At the r2SCAN meta-GGA level, FeAuSb4 [#14] shows a magnetic moment per atom of 0.00 Bohr magnetons per atom.

According to r2SCAN meta-GGA, Na3InCr2Se6 [#12] has an electron mass 4° off the [101] direction of 0.97 m_0, a me* along b of 2.0 m_0 and an electron mass 9° off the [10−1] direction of 2.6 m_0.

At the r2SCAN meta-GGA level, VMoRh2 [#123] shows an electronic DOS at the Fermi energy of 0.84 per eV per atom.

At the r2SCAN meta-GGA level, Zn2GaAl [#123] shows a Re εr at 633 nm wavelength of -39 and an imaginary part of the dielectric constant at a wavelength of 633 nm of 39.